Crystal & Space group & Case & Theory & Remark & Result \\
\hline
4H-SiC & P6$_{3}$mc, no. 186 & vacancy-B pair (V$_{\mathrm{Si}}$–B$_{\mathrm{C}}$), on the hexagonal site of Si and the quasi-cubic site of C, net spin 1 μB at charge +2 and 0 μB at charge +1, in a metastable form at charge +1 & r²SCAN & it has rearranged away from the named sites; a lower state was found; one charge is never the lowest (negative U); the same atoms are lower as another defect; such barriers missed their lab check, and real ones can be far lower & Marcus-theory energy barrier to electron capture, initial charge +2 1.70 eV; classical hole trapping barrier from configuration-coordinate potential energy curves, defect charge +1 before capture 0.55 eV; Marcus activation energy for hole capture by the defect in charge state +1 0.42 eV \\
beta-Ga2O3 & C2/m & Ca on Ga's site next to interstitial H, on the Ga site with 6 O neighbours at a mean 2.00 Å, net spin 1 μB at charge +1 and 0 μB at charge 0 & HSE & from an extrapolated curve; such barriers missed their lab check, and real ones can be far lower & Marcus-theory energy barrier to electron capture, initial charge +1 1.51 eV \\
α-quartz SiO2 & P3221 & vacancy of O next to a vacancy of O, net spin 1 μB at charge +1 and 0 μB at charge 0, in a metastable form at charge +1 & r²SCAN & one charge is never the lowest (negative U); the carrier changes its orbital on the way; from an extrapolated curve; such barriers missed their lab check, and real ones can be far lower & Marcus-theory energy barrier to electron capture, initial charge +1 1.95 eV; classical hole trapping barrier from configuration-coordinate potential energy curves, defect charge 0 before capture 0.12 eV; Marcus activation energy for hole capture by the defect in charge state 0 0.15 eV \\
Ge & - & vacancy-B pair (V$_{\mathrm{Ge}}$–B$_{\mathrm{Ge}}$), net spin 0 μB at charge -1 and 1 μB at charge -2 & HISS & the spin is unsure; the pair isn't bound at some charges; other motions may carry the capture; such barriers missed their lab check, and real ones can be far lower & Marcus activation energy for hole capture by the defect in charge state -2 0.45 eV \\
α-Al2O3 & R-3c & Li on Al's site, net spin 1 μB at charge +1 and 0 μB at charge 0 & DD-r²SCAN & such barriers missed their lab check, and real ones can be far lower & Marcus activation energy for hole capture by the defect in charge state 0 0.01 eV \\
h-BN & P63/mmc & N on B's site, net spin 0 μB at charge 0 and 1 μB at charge -1 & DD-r²SCAN & a lower electronic state was found; the same atoms are lower as another defect; other motions may carry the capture; one vibration describes it poorly; from an extrapolated curve; such barriers missed their lab check, and real ones can be far lower & Marcus activation energy for hole capture by the defect in charge state -1 0.87 eV \\
GaP & - & As on the Ga site (As$_{\mathrm{Ga}}$), net spin 0 μB at charge +2 and 1 μB at charge +1 & r²SCAN & the same atoms are lower as another defect; such barriers missed their lab check, and real ones can be far lower & Marcus-theory energy barrier to electron capture, initial charge +2 1.62 eV; classical hole trapping barrier from configuration-coordinate potential energy curves, defect charge +1 before capture 0.06 eV; Marcus activation energy for hole capture by the defect in charge state +1 0.05 eV \\
cubic In$_{2}$O$_{3}$ & - & vacancy-Zn pair (V$_{\mathrm{In}}$–Zn$_{\mathrm{In}}$), on the In site with 6 O neighbours at a mean 2.18 Å and the In site with 6 O neighbours at a mean 2.19 Å, net spin 2 μB at charge 0 and 1 μB at charge -1 & HISS & a lower electronic state was found; the host also self-traps holes; such barriers missed their lab check, and real ones can be far lower & Marcus activation energy for hole capture by the defect in charge state -1 0.01 eV \\
monoclinic HfO$_{2}$ & - & F-Ba pair (F$_{\mathrm{O}}$–Ba$_{\mathrm{Hf}}$), on the O site with 3 Hf neighbours at a mean 2.08 Å, net spin 0 μB at charge +1 and 1 μB at charge 0 & HISS & a lower electronic state was found; one charge is never the lowest (negative U); the carrier changes its orbital on the way; such barriers missed their lab check, and real ones can be far lower & Marcus-theory energy barrier to electron capture, initial charge +1 0.06 eV \\
monoclinic ZrO$_{2}$ & - & C on the O site (C$_{\mathrm{O}}$), on the O site with 3 Zr neighbours at a mean 2.09 Å, net spin 1 μB at charge +3 and 2 μB at charge +2 & HISS & it has rearranged away from the named sites; one charge is never the lowest (negative U); the spin is unsure; other motions may carry the capture; the carrier changes its orbital on the way; one vibration describes it poorly; the host also self-traps holes; from an extrapolated curve; such barriers missed their lab check, and real ones can be far lower & Marcus activation energy for hole capture by the defect in charge state +2 0.01 eV \\
diamond cubic Si & Fd-3m & Cd on Si's site, net spin 2 μB at charge 0 and 1 μB at charge -1 & DD-r²SCAN & the spin is unsure; the carrier changes its orbital on the way; such barriers missed their lab check, and real ones can be far lower & Marcus-theory energy barrier to electron capture, initial charge 0 0.69 eV; Marcus activation energy for hole capture by the defect in charge state -1 0.29 eV \\
ZrHfO$_{4}$ & Pc, no. 7 & H-W pair (H$_{\mathrm{i}}$–W$_{\mathrm{Hf}}$), net spin 2 μB at charge +1 and 1 μB at charge 0, in a metastable form at charge +1 & DD-r²SCAN & a lower electronic state was found; one vibration describes it poorly; the host also self-traps holes; from an extrapolated curve; such barriers missed their lab check, and real ones can be far lower & Marcus activation energy for hole capture by the defect in charge state 0 0.17 eV \\